{"formula": "Sc4AgZnAl2", "sg": "R-3m", "xc": "r2SCAN", "CIE 1976 lightness": 77, "a* value": -1, "CIELAB yellow-blue coordinate b*": 5, "CIELAB chroma": 5}
{"formula": "intermetallic La3Rh2Ir", "sg": "C2/m", "xc": "r2SCAN", "CIE 1976 lightness": 74, "a* value": -2, "CIELAB yellow-blue coordinate b*": -3, "CIELAB chroma": 4}
{"formula": "rhodium ditelluride", "sg": "C2/m", "xc": "r2SCAN", "CIE 1976 lightness": 78, "a* value": 0.00, "CIELAB yellow-blue coordinate b*": -2, "CIELAB chroma": 2}
{"formula": "intermetallic Mg4AgZn2", "sg": "R-3m", "xc": "r2SCAN", "CIE 1976 lightness": 89, "a* value": -3, "CIELAB yellow-blue coordinate b*": -1, "CIELAB chroma": 3}
{"formula": "Ba2PdO4", "sg": "I4/mmm", "xc": "r2SCAN", "CIE 1976 lightness": 58, "a* value": 14, "CIELAB yellow-blue coordinate b*": 24, "CIELAB chroma": 28}
{"formula": "Cu5Au2Zn", "sg": "I4/mmm", "xc": "r2SCAN", "CIE 1976 lightness": 88, "a* value": 3, "CIELAB yellow-blue coordinate b*": 11, "CIELAB chroma": 12}
{"formula": "intermetallic Ti2MoCu", "sg": "P4/mmm", "xc": "r2SCAN", "CIE 1976 lightness": 80, "a* value": -1, "CIELAB yellow-blue coordinate b*": -1, "CIELAB chroma": 1}
{"formula": "intermetallic PdPt6Cu5", "sg": "P2/m", "xc": "r2SCAN", "CIE 1976 lightness": 86, "a* value": 0.00, "CIELAB yellow-blue coordinate b*": 7, "CIELAB chroma": 7}